DFT results

Compound & Case & Functional & Remark & Activation energy E_a measured from the adsorbed state [eV] & E_TS relative to the separated reactants [eV] & Reverse activation barrier E_a,r with respect to the adsorbed products [eV] & Overall barrier height including desorption, max(E_j − E_i) over all states i and later states j [eV] \\
\hline
a-SiO2 at a surface coverage of 4.1 OH/nm² & reaction O-H* + SiH2I2 → O-SiHI2* + H2 (first ligand exchange), lateral cell size 1.45 nm² & RPBE//r2SCAN+rVV10 & r2SCAN+rVV10 missed its lab check on barriers; a lower path may exist; one patch of a glass that a learned potential made & 1.40 & 1.60 & 2.03 & 1.60 \\